DFT results

Compound; Symmetry; System; Functional; Theoretical band gap [eV]; expt.
magnesium cadmium oxide Mg₃CdO₄; C2/m, No. 12; -; PBE; 2.2; -
ZrSnSe4; C2/m; -; r²SCAN; 0.0; -
hafnium oxide (HfO₂); Pca2₁, No. 29; (100)-oriented surface, d_slab = 5.3 Å; PBE; 4.1; bulk HfO2 (monoclinic, P21/c): band gap = 5.7 eV
zinc-blende cadmium selenide; -; (110)-oriented surface, d_slab = 6.6 Å; LAK; 1.9; bulk CdSe (sphalerite, F-43m): band gap = 1.7 eV (300 K, direct)